Within PBEsol, orthorhombic Ti2Cu3Ru (Cmmm, no. 65) is found to have a formation energy from the elements of -0.2 eV atom⁻¹.

Within M06-SX, orthorhombic C6H11NO2 (Pna2_1, no. 33) is found to have a computed energy band gap of 7.0 eV.

orthorhombic Cu2CdSnS2Se2 (Amm2, no. 38) was studied in HSE06, where its average volume per atom equals 23 Å³ per atom.

Within r2SCAN, Sn4C2TeSe (P-6m2) is found to have a unit-cell edge length a of 3.745 Å, a unit-cell parameter c of 13.39 Å, a theoretical density of 7.205 g/cm^3, a nearest-neighbor distance averaged over all atoms of 2.629 Å, a minimum first-shell coordination distance d_min of C of 2.504 Å and a maximum first-shell C–neighbour separation r_max of 2.509 Å.